Computed values

HSE06 run on β-Si3N4, (C_N–C_N) defect complex, charge -1, spin 1/2, on the N site with 3 Si at a mean 1.73 Å and the N site with 3 Si at a mean 1.73 Å, about C3h symmetry, nucleus: N with 3 Si at 1.74 Å, 3.0 Å from the atom with the most spin, mean of 2 alike (remark: this charge is never the stable one) finished: isotropic hyperfine parameter A_iso of ¹⁴N = 3.41 MHz, ¹⁴N anisotropic hyperfine constant b (A∥ = a + 2b) = 1.39 MHz, ¹⁴N quadrupole coupling constant e²qQ/h = -2.30 MHz, nuclear quadrupole coupling asymmetry η = 0.00, site spin magnetisation (Voronoi-cell integration) = 0.027 electrons, s-projected spin magnetization within the atom's PAW sphere = 0.001 electrons